Calculated properties

1. Y4Ni2C5 in Pmm2: PBEsol, at 300 K with vibrations mean atomic volume at T = 300 K from the PBEsol functional with lattice vibrations 13.95 A^3/atom
2. Zr3Re3Si2P in P-62m: r²SCAN magnetization M 0.0 μB/atom
3. tungsten rhenium telluride (WReTe2) in Pm: r²SCAN+rVV10, from the Fermi surface average plasma frequency 1.73 eV
4. intermetallic ZrZnAl2 in P4/mmm: GGA-PBEsol electrical resistivity of a square nanowire 8 nm wide at 300 K 23.5 uOhm cm
5. hafnium technetium chloride (Hf3TcCl2) in P4mm: rev-vdW-DF2 density 9.79 g cm⁻³, energy relative to competing phases 237 meV/atom, density of states at the Fermi level 0.72 per eV per atom
6. scandium oxide (Sc2O3) in R-3c: r²SCAN density 3.92 g cm⁻³, energy relative to competing phases 37 meV/atom, energy of cohesion 7.14 eV per atom [lab value: Sc2O3 (Ia-3): cohesive energy 7.07 eV per atom (heats of formation); Sc2O3 (cubic, Ia-3): density 3860 kg/m³]
7. Sc2ZrB4S in P-6m2: r²SCAN density 4.49 g cm⁻³, energy relative to competing phases 65 meV/atom, energy of cohesion 6.39 eV per atom, density of states at the Fermi level 0.27 per eV per atom
8. intermetallic Zr5Hg3Cd in I4mm: a learned potential, at 300 K with vibrations, on a structure that the potential relaxed and DFT didn't volume at 300 K from a machine-learned potential including vibrational effects 21.22 A^3/atom
9. BaBC3N3 in R-3c, gap: HSE06, wavelength: 589, thickness: 500: an independent-particle absorption spectrum (r²SCAN, shifted to HSE06's gap) V-number 7.6
10. delafossite CuAlO2 in R-3m: DD-r²SCANH with spin-orbit coupling DD-r²SCANH direct–fundamental gap difference E_g,dir − E_g 0.49 eV
11. samarium gold antimonide (SmAuSb2) in P4/nmm, element: Au: r²SCAN, with a core hole site-averaged gold 4f7/2 XPS binding energy calculated with a core hole 84.50 eV, maximum Au 4f7/2 BE difference between sites 0.00 eV
12. calcium rhodium phosphide (CaRh2P2) in I4/mmm: r²SCAN frequency of the highest optical mode at q = 0 neglecting LO–TO splitting 405 cm-1, lowest optical phonon frequency 92 cm-1, frequency of Ca vibrating in phase with its periodic images 196 cm-1
13. intermetallic Mg2In in I41/amd: GGA-PBEsol formation enthalpy -0.1 eV per atom
14. Li3Y4Ir2I6 in Pm: r²SCAN+rVV10 intermediate-to-minimum plasma frequency ratio 8.3
15. BaAuTeCl in P4/nmm: HSE theoretical direct gap E_g^dir 0.51 eV
16. barium tin sulfide (BaSn3S4) in R3m: r²SCAN+rVV10 density 4.71 g cm⁻³, energy relative to competing phases 18 meV/atom, energy of cohesion 4.13 eV per atom